Simulation summary

[r²SCAN+rVV10] K3OI in Pm-3m: lowest optic-mode frequency ω_opt,min = 77 cm⁻¹, top of the phonon spectrum at Γ with the LO–TO correction applied = 314 cm⁻¹, frequency ω for in-phase motion of potassium and its periodic copies = 121 cm⁻¹
[a learned potential, quasi-harmonic to first order, on a structure that the potential relaxed and DFT didn't] cubic Ho1 Pd1 Pt4 in F-43m: mean linear thermal expansivity at room temperature calculated with a machine-learned force field (MLFF) = 9.7 10⁻⁶/K, mean linear thermal expansion coefficient from 300 to 1000 K predicted by a machine-learning potential = 9.9 10⁻⁶/K, MLIP-predicted mode-averaged Gruneisen parameter at room temperature = 2.47, thermal pressure coefficient αK_T at room temperature (MLIP) = 5.84 MPa/K, a-axis CTE at room temperature (MLIP) = 9.7 10⁻⁶/K, αb (300 K, MLIP) = 9.7 10⁻⁶/K
[DFT (r2SCAN)] tetragonal Bi3 Rh1 Sr1 in I4mm: atomic volume = 29.6 Å^3/atom
[DD-RSH-CAM with spin-orbit coupling] orthorhombic ordered PbI0.5BrCl0.5 in Pmc2_1: computed energy by which the lowest direct gap exceeds the band gap with the DD-RSH-CAM functional = 0.11 eV
[r²SCAN+rVV10] Mg4Se3S in R3m: formation enthalpy = -1.49 eV per atom
[DFT (PBEsol)] tetragonal F1 K2 Nb1 O3 in I4mm: computed E_gap = 1.70 eV
[DFT (PBEsol)] cubic Ge1 Li1 Mg1 Pt1 in F-43m: computed E_gap = 0.00 eV
[r²SCAN+D4] BiTeI in P3m1: computed E_gap = 1.51 eV; vs measured: optical gap = 0.39 eV (295 K, absorption)
[an independent-particle absorption spectrum with spin-orbit coupling (r²SCAN, with HSE06's shift)] tetragonal Br4 Cs2 S1 in P4/mmm, gap: HSE06, wavelength: 589, thickness: 500: computed absorption onset relative to the band gap with spin–orbit coupling = 0.76 eV, n(589 nm) with SOC = 2.06, double refraction at a wavelength of 589 nm with spin-orbit effects included = 0.611
[DFT (r2SCAN)] orthorhombic As1 Ca2 Hg1 P1 in Cmc2_1: smallest direct gap of the r2SCAN band structure underlying the model = 0.82 eV
[DFT (r2SCAN)] tetragonal Hf1 Sb1 Y1 in I4/mmm: formation enthalpy = -0.83 eV per atom
[HSE06+D3] rhombohedral As1 I1 Sn1 in R3m: computed lowest direct bandgap = 1.50 eV, mass density = 5.49 g/cm3, energy relative to the most stable decomposition products = 136 meV/atom
[r²SCAN+rVV10] monoclinic C1 N1 O5 Re1 Ti1 in Cm: formation enthalpy = -1.46 eV per atom
[r²SCAN's bands with HSE06's correction to the gap (with spin-orbit coupling)] monoclinic platinum diiodide (PtI2) in C2/m, temperature: 300, doping: 19: computed Eg with SOC (negative values indicate band overlap) = 1.39 eV
[DFT (r2SCAN)] K2Al2Sb2O7 in P-3m1: formation enthalpy = -2.34 eV per atom
[DFT (r2SCAN)] cubic niobium mononitride (NbN) in Fm-3m: mass density = 8.27 g/cm3, energy relative to the most stable decomposition products = 231 meV/atom, crystal binding energy relative to isolated atoms = 6.72 eV per atom, electronic DOS g(EF) = 0.43 per eV per atom; vs measured: density = 8.47 g/cm³ (cubic, 298 K), cohesive energy = 7.405 eV per atom (NaCl type)